Crystal  Space group  System  Functional  Remark  Emission FWHM at 300 K for electron capture in charge state 0 [eV]
MgCdSe2  P-4m2  lithium atom occupying a cadmium lattice site  r2SCAN+rVV10 with HSE06 band edges  further charges may be stable  0.45